DFT results

formula; space group; system; theory; result
Co₂Fe₃Si₃; P6₃/mcm; Hᵢ; r2SCAN; "net cell magnetic moment change ΔM for one added H atom -0.59 μB; net moment loss −ΔM on addition of one H atom 0.59 μB"
MnP-type nickel monosilicide; -; Hᵢ; revTPSS; net cell magnetic moment change ΔM for one added H atom 0.00 μB
zinc orthosilicate (Zn₂SiO₄); I4̄2d; Hᵢ; r2SCAN; net cell magnetic moment change ΔM for one added H atom 0.00 μB
Pb3BiTe4; Pm-3m; interstitial H; r2SCAN+rVV10; net cell magnetic moment change ΔM for one added H atom 0.00 μB